Simulation summary

Q: What does DFT (PBE) give for YSc2Al3N6 (P2/m) (remark: doubtful: the cell and its end members may not have kept one structure)?
A: The ΔE_mix vs. P2/m YSc5N6 and P2/m YAl5N6 is 146.1 meV atom⁻¹.